ωB97M-V//ωB97X-D3(BJ) predicts that gaseous IrOBr3 (name: tribromooxoiridium) has an Ir 5d character of the added electron's orbital in the geometry-optimised anion of 44 %, an O 2p character of the added electron's orbital in the geometry-optimised anion of 40 %, a Br 4p character of the added electron's orbital in the geometry-optimised anion of 15 % and a root-mean-square (RMS) radius of the orbital occupied by the extra electron in the geometry-optimized anion of 1.6 Å.
ωB97M-V//ωB97X-D3(BJ) predicts that gaseous IrF2(NH2) (name: amidodifluoroiridium) has an Ir 5d character of the added electron's orbital in the geometry-optimised anion of 74 %, a N 2p character of the added electron's orbital in the geometry-optimised anion of 19 % and a root-mean-square (RMS) radius of the orbital occupied by the extra electron in the geometry-optimized anion of 1.4 Å.
ωB97M-V//ωB97X-D3(BJ) gives gaseous Ir(acac)(CO) (name: (acetylacetonato)(carbonyl)iridium) an Ir 5d character of the added electron's orbital in the geometry-optimised anion of 60 %, an Ir 6s character of the added electron's orbital in the geometry-optimised anion of 34 % and a root-mean-square (RMS) radius of the orbital occupied by the extra electron in the geometry-optimized anion of 1.5 Å.
ωB97M-V//ωB97X-D3(BJ) predicts that gaseous IrF4 (name: iridium tetrafluoride) has an Ir 5d character of the added electron's orbital in the geometry-optimised anion of 76 %, a F 2p character of the added electron's orbital in the geometry-optimised anion of 24 % and a root-mean-square (RMS) radius of the orbital occupied by the extra electron in the geometry-optimized anion of 1.3 Å.
ωB97M-V//ωB97X-D3(BJ) predicts that gaseous IrOCl3 (name: trichlorooxoiridium) (remark: a ground state's spin is unsure) has an Ir 5d character of the added electron's orbital in the geometry-optimised anion of 51 %, an O 2p character of the added electron's orbital in the geometry-optimised anion of 25 %, a Cl 3p character of the added electron's orbital in the geometry-optimised anion of 23 % and a root-mean-square (RMS) radius of the orbital occupied by the extra electron in the geometry-optimized anion of 1.7 Å.